First-principles data

At the r2SCAN-L level, LaScNi2Al4 (space group Amm2) shows an electronic density of states near the Fermi level (within about 0.2 eV) of 0.627 states/eV per atom.

At the PBEsol level, Pt2Ag3 (space group R-3m) shows an electronic density of states near the Fermi level (within about 0.2 eV) of 0.371 states/eV per atom, a shear modulus (VRH average) of 58.28 GPa, a VRH-averaged elastic modulus E of 157.9 GPa, an elastic stiffness coefficient c11 of 310.4 GPa, an elastic stiffness coefficient c12 of 134.5 GPa and an elastic stiffness coefficient c13 of 120.6 GPa.

According to PBEsol, Sr2Ag (space group Pnnm) has an electronic density of states near the Fermi level (within about 0.2 eV) of 0.683 states/eV per atom.

According to AM05, SrRuP (space group P4/nmm, tetragonal) has an electronic density of states near the Fermi level (within about 0.2 eV) of 0.557 states/eV per atom.

At the r2SCAN level, Pt5Pb3 (space group Cmmm) shows an electronic density of states near the Fermi level (within about 0.2 eV) of 0.491 states/eV per atom.

According to LDA, W8NbMo (space group P-1) (-3% biaxial strain in the (001) plane) has an electronic density of states near the Fermi level (within about 0.2 eV) of 0.459 states/eV per atom.

At the LDA level, ScZr2Si (space group I-4m2) shows an electronic density of states near the Fermi level (within about 0.2 eV) of 0.917 states/eV per atom and an average electron speed at the Fermi level of 2.998 10⁵ m/s.

According to PBEsol, Sc4S (space group R-3m) has an electronic density of states near the Fermi level (within about 0.2 eV) of 1.319 states/eV per atom, a shear modulus (VRH average) of 30.67 GPa, a VRH-averaged elastic modulus E of 79.46 GPa, an elastic stiffness coefficient c11 of 120.1 GPa, an elastic stiffness coefficient c12 of 42.17 GPa and an elastic stiffness coefficient c13 of 31.41 GPa.

At the r2SCAN level, TiMo (space group Cmm2) shows an electronic density of states near the Fermi level (within about 0.2 eV) of 1.241 states/eV per atom, a Drude ħω_p (rms average over x, y and z) of 4.803 eV and a directionally averaged resistivity–mean free path product of 8.357 10⁻¹⁶ Ω m².

According to HSE06, Ca3AlO (space group Pm-3m, cubic) has an electronic density of states near the Fermi level (within about 0.2 eV) of 0.367 states/eV per atom.

At the LAK level, Ag7Cu (space group Fm-3m, cubic) shows an electronic density of states near the Fermi level (within about 0.2 eV) of 0.272 states/eV per atom.

At the r2SCAN+D3(BJ) level, PdNb2S4Se2 (space group C2/m, monoclinic) shows an electronic density of states near the Fermi level (within about 0.2 eV) of 0.163 states/eV per atom.

According to rev-vdW-DF2, Ti2TaRh (space group P4/mmm) has an electronic density of states near the Fermi level (within about 0.2 eV) of 0.961 states/eV per atom and an average electron speed at the Fermi level of 3.387 10⁵ m/s.

According to WC, hexagonal tantalum diboride has an electronic density of states near the Fermi level (within about 0.2 eV) of 0.342 states/eV per atom and an average electron speed at the Fermi level of 8.730 10⁵ m/s.

According to BEEF-vdW, PdCu3 (space group I4/mmm, tetragonal) has an electronic density of states near the Fermi level (within about 0.2 eV) of 0.317 states/eV per atom, an average electron speed at the Fermi level of 8.203 10⁵ m/s, a Drude ħω_p (rms average over x, y and z) of 7.192 eV, an intraband plasma energy for polarisation parallel to the basal plane of 6.954 eV, an unscreened plasma frequency along c of 7.646 eV and a directionally averaged resistivity–mean free path product of 8.702 10⁻¹⁶ Ω m².

According to r2SCAN, NbMoSi4 (space group C2/m, monoclinic) has an electronic density of states near the Fermi level (within about 0.2 eV) of 0.266 states/eV per atom, a Drude ħω_p (rms average over x, y and z) of 4.044 eV and a directionally averaged resistivity–mean free path product of 17.80 10⁻¹⁶ Ω m².